1. ordered MgS0.5Te0.5 (#156), (11-20) surface, 10.7 Å thick film: LDA E_vac − E_VBM 5.70 eV
2. MoSeTe (#160), atomically thin sheet, 1-layer-thick film: r2SCAN (remark: doubtful) E_vac − E_VBM 4.87 eV
3. Ti4VN5 (#71), (001) surface, 7.4 Å thick film: r2SCAN E_surf 3.04 J m-2
4. ordered W0.75Mo0.25Si2 (#65): PBE electronic density of states near the Fermi level (within about 0.4 eV) 0.134 states/eV per atom
5. CsRbO6Cl2 (R3m): SevenNet-0 (machine-learned potential) Hill-averaged shear modulus G_H 5.05 GPa, polycrystalline Young's modulus (Hill) 13.40 GPa, elastic tensor component C11 26.83 GPa, elastic tensor component C12 11.49 GPa, elastic tensor component C13 10.24 GPa, elastic tensor component C33 11.57 GPa
6. Hf2ZrS2Se4 (#8), atomically thin sheet, 1-layer-thick film: HSE06 computed E_gap 1.49 eV
7. LiPt, slab cut parallel to the (11-20) plane, film thickness ~8 Å: PBE a-axis length 4.239 Å, lattice parameter b 4.770 Å, average nearest-neighbor distance 2.609 Å, vertical height h between the lowest and highest atoms 7.646 Å
8. scheelite-type CaMoO4 (I41/a), (001) surface, 5.8 Å film: MS2 (remark: doubtful: it includes the strain energy of another functional's geometry) E_surf 0.48 J m-2
9. BiSbSeTe2 (#160), atomically thin sheet, 1-layer-thick film: SevenNet-l3i5+D3(BJ) (machine-learned potential) energy of cleavage 0.42 J m-2
10. RuCoSi2 (#4), (001) surface, 4.6 Å thick film: r2SCAN (remark: doubtful: it includes the strain energy of another functional's geometry) E_surf 2.13 J m-2
11. Bi4Sb2TeS8, sheet: PBEsol hole effective mass (harmonic mean over directions) 0.440 mₑ, E_mix (reference: Bi4Sb2Te9 and Bi4Sb2S9 sheets of the same type) 27.50 meV atom⁻¹
12. CuZnSe2 (#160): PW91 (remark: doubtful: it includes the strain energy of another functional's geometry) formation energy -0.39 eV per atom
13. Y3Sc3InN7 (#160), Pb incorporated on the Sc sublattice (site 2 of 3), 1 out of 9: PBE computed widest band gap in the vicinity of the Fermi level 0.604 eV, computed occupied-unoccupied gap 0.000 eV
14. manganite (HMnO2), Zn incorporated on the Mn sublattice, dopant: Zn, 12.5%: PBE (remark: not the ground state) net spin magnetic moment per cell 27 Bohr magnetons, largest local magnetic moment (spin contribution) 3.710 Bohr magnetons
15. LaNbO4 (I41/a), (001) surface, 5.9 Å film: rev-vdW-DF2 E_vac − E_VBM 7.00 eV
16. HfNiGeSi (#11), (010) surface, 7.3 Å thick film: PBEsol average nearest-neighbor distance 2.386 Å, separation of the film's two opposite outermost atomic planes 5.484 Å, min. internuclear distance 2.215 Å